RbPb2Cl5 in P21/c, on the r2SCAN+rVV10 structure | PBEsol with ACBN0's U's | computed band gap: 4.73 eV; vs measured: band gap = 4.83 eV (monoclinic)